Simulation summary

formula	system	theory	remark	harmonic vibrational frequency [cm-1]	harmonic frequency with H replaced by D [cm-1]
(101) surface of α-cristobalite SiO<sub>2</sub> with 4.9 Q³ silanols/nm²	band of the torsion of CH3 bonded to C (one mode per cell) at the reacting site after the step O-HfCl3* + tBuOH → O-HfCl2(OtBu)* + HCl (earlier: HfCl4 binds at O-H and loses Cl as HCl), 1.6 nm² surface cell	r2SCAN+rVV10	such values missed their lab check in r2SCAN+rVV10; the product may have lower forms	311	223